Calculated properties

Within r²SCAN molecular dynamics, a PKA on the C sublattice of silicon carbide in P6₃mc (4H polytype, on one of the polytype's inequivalent sites, bonded to 4 Si, 192-atom cell at 0 K, kicked about 3° off [000-1], 3° from pointing at a bonded neighbour, on a line that passes 0.1 Å from the Si atom 1.9 Å ahead) is found to have a peak displacement of the struck atom (35.7 eV recoil) of 1.59 angstrom, a peak displacement of the struck atom (42.8 eV recoil) of 1.66 angstrom, a peak displacement of the struck atom (51.4 eV recoil) of 1.75 angstrom, a peak displacement of the struck atom (61.6 eV recoil) of 1.87 angstrom, a peak displacement of the struck atom (74 eV recoil) of 3.01 angstrom and a peak displacement of the struck atom (88.7 eV recoil) of 3.49 angstrom.

The band of the antisymmetric W-F stretch of F bonded to Ru and W (one mode per cell) at the reacting site before the step WF4* → WF3* + F* (earlier: WF6 dissociates at its bond to F, then the fragment gives F to the face) on clean (0001) surface of ruthenium (1.0 nm² cell) was studied in r²SCAN+rVV10, where its d_avg of the bonds involved in the stretching mode equals 1.942 angstrom and its Cartesian force constant of the bonded pair projected onto the bond axis equals 15.4 eV/Å².